At the r2SCAN ΔSCF on HSE06+D3(BJ) geometries level, an S atom (bonded to 3 Mo at 2.38 to 2.39 Å; 3.1 Å from the defect's centre; 1.6 Å into the monolayer MoS2 from the interface) at S on O's site (charge 0; 1.0 Å into the amorphous Al2O3 from the interface) in a stack of single-layer MoS2 with an amorphous Al2O3 overlayer (remark: atoms' shifts narrowly missed their lab check; one small model of the interface) shows a S 2p CLS referenced to the mean line inside the monolayer MoS2 without the defect of -0.05 eV.
According to PBEsol ΔSCF on HSE06+D3(BJ) geometries, an S atom (bonded to 3 W at 2.38 to 2.39 Å; 3.0 Å from the defect's centre; 1.6 Å into the monolayer WS2 from the interface) at an O dangling bond (backed by two Hf) with Cl in place of the O (charge 0; 1.0 Å into the amorphous HfO2 from the interface) in a stack of amorphous HfO2 on monolayer WS2 (remark: atoms' shifts narrowly missed their lab check; one small model of the interface) has a S 2p CLS referenced to the mean line inside the monolayer WS2 without the defect of -0.09 eV, an initial-state part of the S 2p shift (relative to the mean line inside the monolayer WS2 without the defect) of -0.08 eV and a final-state (screening) part of the S 2p shift (relative to the mean line inside the monolayer WS2 without the defect) of -0.01 eV.
At the PBEsol ΔSCF on r2SCAN geometries level, substitutional Mo on the W site next to H at an interstitial site in 2H-S2W (2H polytype, at the measured lattice, charge -1, atom: S with 1 H at 1.45 Å, 2 W at 2.42 to 2.43 Å and 1 Mo at 2.73 Å, 1.4 Å from the defect) (remark: such values missed their lab check, which had only other elements) shows a S 2p core-level shift relative to the perfect crystal of -0.18 eV.
According to HSE06 ΔSCF on r2SCAN geometries, substitutional S on the O site next to substitutional Sc on the Hf site in monoclinic HfO2 [P21/c, #14] (charge -1, on the O site with 3 Hf at 2.04 to 2.14 Å, atom: S with 1 Sc at 2.35 Å, 4 Hf at 2.37 to 3.15 Å and 8 O at 2.72 to 3.03 Å, part of the defect) (remark: such values missed their lab check, which had only other elements) has a ΔEB(S 2p) relative to S_O (q = 0) of -0.44 eV.
According to PBEsol ΔSCF on r2SCAN geometries, substitutional S on the As site next to substitutional Zn on the Ga site in CuAu-I ordered As2GaIn (In and Ga in alternate (001) planes (the real alloy is mostly random), charge 0, atom: S with 1 Ga at 2.45 Å, 1 Zn at 2.58 Å and 2 In at 2.62 Å, part of the defect) (remark: such values missed their lab check, which had only other elements; one k-point can split like atoms by about 0.3 eV) has a ΔEB(S 2p) relative to S_As (q = +1) of -0.33 eV.
According to HSE06 ΔSCF on r2SCAN geometries, S at a substitutional site next to F at an interstitial site in diamond-cubic Ge [Fd-3m, #227] (at the measured lattice, charge +1, atom: S with 4 Ge at 2.45 to 3.00 Å, part of the defect) (remark: such values missed their lab check, which had only other elements; one k-point can split like atoms by about 0.3 eV) has a ΔEB(S 2p) relative to S_Ge (q = 0) of 0.66 eV.
At the HSE06 ΔSCF on HSE06+D3(BJ) geometries level, an S atom (bonded to 1 F at 1.57 Å and 3 Mo at 2.33 to 2.34 Å; bonded to the added F; 1.8 Å into the monolayer MoS2 from the interface) at an S vacancy with added 2 F (charge +2; 1.2 Å into the monolayer MoS2 from the interface) in a stack of amorphous SiO2 on monolayer MoS2 (remark: atoms' shifts narrowly missed their lab check; one small model of the interface) shows a change in the same atom's S 2p binding energy on introducing the defect of 4.01 eV.